First-principles data

thorium beryllium aluminum silicide (Th2Be2AlSi) (P-6m2); DFT-r2SCAN; magnetization M 0.0 μ_B/atom
CsTaO2F2 (P-62m); DFT-r2SCAN; magnetization M 0.0 μ_B/atom
bismuth indium oxide (BiInO3) (Pnma); DFT-r2SCAN; magnetization M 0.0 μ_B/atom
SrCu2Ga intermetallic (R-3m); DFT-PBEsol; magnetization M 0.0 μ_B/atom
YCr2Ga (Fm-3m); r2SCAN+rVV10; magnetization M 0.0 μ_B/atom
SrScSbTe (P4/mmm); r2SCAN+rVV10; magnetization M 0.0 μ_B/atom
lead bismuth oxide (Pb4Bi2O7) (C2/m); r2SCAN+rVV10; magnetization M 0.0 μ_B/atom
CaSi2H4I2 (Fmm2); rev-vdW-DF2; magnetization M 0.0 μ_B/atom
indium chloride (InCl) (Cmcm); vdW-DF-cx; magnetization M 0.0 μ_B/atom
ordered MgPd2Ge0.5Si0.5 (P4/mmm); DFT-r2SCAN; magnetization M 0.0 μ_B/atom
rubidium strontium iodide (RbSrI3) (R-3c); r2SCAN+rVV10; magnetization M 0.0 μ_B/atom
CuAsSe (Pnma); DFT-r2SCAN; magnetization M 0.0 μ_B/atom